Calculated properties

amorphous indium gallium zinc oxide with an atomic ratio of In:Ga:Zn = 1:1:4, Zn atom (bonded to 5 O at 1.99 to 2.25 Å), quenched structure 6, no defects
functional: HSE06 on r²SCAN geometries
remark: such values missed their lab check; a learned potential made the glass
⁶⁷Zn quadrupolar coupling constant C_Q: -11.6 MHz